First-principles data

## ZrO2 (space group Pca21), Ru on Zr's site
DFT-r2SCAN results
Bader charge of the Ru atom (defect charge -2): 1.18 e
Bader charge of the Ru atom (defect charge -4): 0.47 e

## BN (space group F-43m), Ru on B's site
DFT-r2SCAN results
Bader charge of the Ru atom (defect charge +2): 1.49 e
Bader charge of the Ru atom (defect charge +1): 1.26 e
Bader charge of the Ru atom (defect charge 0): 1.06 e
Bader charge of the Ru atom (defect charge -1): 0.83 e
Bader charge of the Ru atom (defect charge -2): 0.60 e

## zinc-blende CdS (space group F-43m), interstitial Ru
DFT-r2SCAN results
Bader charge of the Ru atom (defect charge +3): 0.87 e
Bader charge of the Ru atom (defect charge +2): 0.67 e
Bader charge of the Ru atom (defect charge +1): 0.41 e
Bader charge of the Ru atom (defect charge 0): 0.16 e

## Al7N8Sc (space group Cm, #8), ruthenium-for-aluminum substitution, an ordered alloy, on the 2a site with 4 N neighbours at a mean 1.91 Å
DFT-r2SCAN results
remark: this charge state isn't settled
Bader charge of the Ru atom (defect charge -1): 0.79 e